| compound | symmetry | theory | result | expt. |
|---|---|---|---|---|
| (11-22)-oriented PdPb surface | P63/mmc | r2SCAN | surface energy 0.73 J/m² | - |
| GaCrF6 | R-3 | r2SCAN+U | formation energy -2.98 eV per atom | - |
| Sb2Te3 (antimony tritelluride) | C2/m | HSE06 | computed least direct gap 0.78 eV | - |
| In3SbSe2 | I4/mmm | r2SCAN+rVV10 | density 6.73 g/cm³; energy above competing phases 64 meV/atom; cohesive energy 3.13 eV/atom; states at Fermi level 0.30 per eV per atom | - |
| CSe2 (carbon diselenide) | Cmce | HSE06+D3 | computed band gap 2.60 eV | - |
| MoO3 | Pmc21 | r2SCAN, of the electrons alone, at long wavelengths | birefringence 0.568; refractive index 2.298 | MoO3 (Pnma): refractive index = 2.3 |
| Cs2Sn5Si3B16N16F24 | P1 | HSE06 | computed least direct gap 5.35 eV; computed band gap with spin-orbit coupling 5.18 eV; density 2.83 g/cm³; energy above competing phases 26 meV/atom | - |
| BaCu10O6 | P42212 | r2SCAN+U | volume 14.5 Å³ per atom | - |